{"formula": "CoPt2Zr", "sg": "P4/mmm", "case": "V_{Co}^× defect, 32-atom simulation cell", "xc": "r2SCAN+rVV10", "average DOS within approximately ±0.4 eV of the Fermi level [states/eV per atom]": 0.389, "spin polarization near EF [%]": -54.56, "total spin magnetic moment of the cell [Bohr magnetons]": 6.145, "highest spin moment of any atom [Bohr magnetons]": 1.394}
{"formula": "(111)-oriented Ba2H6Os surface", "sg": "Fm-3m", "case": "film 13.8 angstroms in thickness", "xc": "hybrid DFT (HSE06)", "E_vac − E_VBM [eV]": 3.24}
{"formula": "Fe3PdTi4", "sg": "P4/mmm", "case": "Mn_{Fe} defect (site 1 of 3), 1 in every 12 substituted", "xc": "MACE-MPA-0 (machine-learned potential)", "energy of substitution [eV]": -0.15}
{"formula": "Co3Ge4RuSr2", "sg": "C222", "case": "Ir_{Co} defect (site 2 of 3), 1 in every 9 substituted", "xc": "hybrid DFT (HSE06)", "average DOS within approximately ±0.4 eV of the Fermi level [states/eV per atom]": 0.251}
{"formula": "AlHfNiPd", "sg": "P-6m2", "case": "Al_{Pd}^× defect, 32-atom simulation cell", "xc": "DFT (r2SCAN)", "mean outward relaxation of the nearest neighbours around the defect [angstrom]": 0.013, "displacement d_max of the most displaced host atom [angstrom]": 0.205}
{"formula": "Ga14Se7Bi2Te12", "sg": "P1", "case": "far pair", "xc": "MS-PBEl", "remark": "doubtful: it includes the strain energy of another functional's geometry", "defect–defect interaction energy (negative if attractive) [eV]": -0.146}
{"formula": "Ag3Ti", "sg": "Fm-3m", "xc": "EAM (force field)", "cell volume per atom [Å^3/atom]": 17.7}
{"formula": "(10-11)-oriented IrRu4 surface", "sg": "R-3m", "case": "film 9.2 angstroms in thickness", "xc": "DFT-LDA", "remark": "doubtful: it includes the strain energy of another functional's geometry", "E_surf [J/m^2]": 3.77}
{"formula": "NiCu4", "sg": "I4/mmm", "case": "neutral Cu vacancy (next to 8 Cu and 4 Ni), 25-atom cell, Ni-rich", "xc": "SevenNet-l3i5 (machine-learned potential)", "ΔEf [eV]": 1.20}
{"formula": "Cl3LiMn", "sg": "R-3", "xc": "DFT-LDA", "isotropic shear modulus μ (Hill approximation) [GPa]": 17.75, "Young's modulus (Voigt–Reuss–Hill average) [GPa]": 46.61, "elastic stiffness c11 [GPa]": 66.79, "elastic stiffness c12 [GPa]": 30.95, "elastic stiffness c13 [GPa]": 28.22, "elastic stiffness c33 [GPa]": 65.17}
{"formula": "(010)-oriented Ba3Ga2Ge2 surface", "sg": "Immm", "case": "film 10.0 angstroms in thickness", "xc": "PET-OMat-S (machine-learned potential)", "E_surf [J/m^2]": 0.53}
{"formula": "(010)-oriented AuBr5La4 surface", "sg": "C2/m", "case": "film 4.1 angstroms in thickness", "xc": "hybrid DFT (HSE06)", "remark": "doubtful: it includes the strain energy of another functional's geometry", "E_surf [J/m^2]": 0.49}